Computed values

Formula; Space group; System; Functional; Greatest distance moved by any host atom [Å]
SrCu3O4; Pm-3n, no. 223; neutral interstitial F atom, simulation box of 32 atoms; r²SCAN; 0.411
InAlNSb; P3m1, no. 156; neutral N-site vacancy, simulation box of 36 atoms; r²SCAN; 0.857
SrPtCuAs2; P4/nmm; neutral As interstitial, 30-atom cell; r²SCAN; 1.113
hexagonal LaH3O3; -; neutral interstitial H, simulation box of 28 atoms; HSE; 0.590
Sc6AlN7; R-3, no. 148; neutral interstitial N, simulation box of 28 atoms; r²SCAN; 0.910
YNiCuSi2; I-4m2, no. 119; neutral interstitial Cu, simulation box of 25 atoms; r²SCAN; 0.389
Sr3Al2SnO9; P-3m1; neutral H interstitial, 45-atom cell; r²SCAN; 0.172
Hf2In4Ga; P4/mbm, no. 127; neutral interstitial Ga, simulation box of 28 atoms; r²SCAN; 0.322
Hf4IrZn3; Pmmm, no. 47; neutral interstitial N atom, simulation box of 32 atoms; r²SCAN; 0.303
KAgZrF6; P312, no. 149; neutral interstitial K, simulation box of 27 atoms; HSE; 2.322
RuRh2Al3; P4/mmm, no. 123; neutral interstitial B atom, simulation box of 24 atoms; r²SCAN; 0.488
Hf6VSb2; P31m; neutral C interstitial, 27-atom cell; r²SCAN; 0.652